First-principles data

* GeSiN2O [P21], under biaxial strain of +2.4% in the (001) plane, other dimensions fixed: PBEsol electron effective mass 0.41 m_0
* B2 TiRu [Pm-3m]: PBEsol N(E) within ~0.2 eV of E_F 0.263 states/eV per atom, average band velocity magnitude at E_F 6.899 10⁵ m/s